First-principles data

Crystal; Symmetry; System; Method; Remark; Result
C; Fd-3m; Pd on C's site, net spin 3 μB at charge -1 and 2 μB at charge -2; DFT-HSE06; such energies were too low in their lab check; "vertical defect-to-conduction-band transition energy, initial charge -2 0.38 eV; vertical optical emission energy, defect to valence band, charge -2 before capture 4.92 eV"
monoclinic HfO2; -; interstitial Ni, total magnetic moment 0 μB for q = 0 and 1 μB for q = -1; HISS; "a lower electronic state was found; one charge is never the lowest (negative U); such values missed their lab check"; vertical defect-to-conduction-band transition energy, initial charge -1 1.74 eV
α-quartz GeO2; P3121; vacancy of Ge, net spin 0 μB at charge 0 and 1 μB at charge -1, in a metastable form at charge -1; DFT-r2SCAN; "one charge is never the lowest (negative U); such energies were too low in their lab check"; "vertical defect-to-conduction-band transition energy, initial charge -1 1.94 eV; vertical optical emission energy, defect to valence band, charge -1 before capture 2.28 eV"
rutile TiO2; P42/mnm; Ru on Ti's site, net spin 1 μB at charge +3 and 2 μB at charge +2; DFT-r2SCAN; "depends on the cell's size; the host also self-traps holes; such energies were too low in their lab check"; vertical excitation energy from the VBM to the defect level, initial charge state +3 0.65 eV